clean (110) face of TiO2 in the rutile structure, surface Ti atom (bonded to 5 O, and to O of the adsorbate; 1.0 Å below the adsorbate-free surface's top heavy atom) beside the adsorbed product of the step H2O → OH* + H* (H2O dissociates at a bond to H), coverage 0.87 per nm² by r²SCAN on r²SCAN+rVV10 geometries (remark: the product may have lower forms) → net Bader charge of the titanium atom in the ground state 2.33 e
β-Si3N4(0001) functionalized with NH2 at 6.0/nm² and NH at 6.0/nm², band of the scissor of NH2 bonded to Ru and Si (one mode per cell) at the reacting site after the step Ru(chd)(CO)3 → Ru(chd)(CO)2* + CO (chd = 1,3-cyclohexadiene), 1.5 nm² cell by rev-vdW-DF2 (remark: such values missed their lab check in r2SCAN+rVV10; the product may have lower forms) → vibrational frequency in the harmonic approximation 1544 cm⁻¹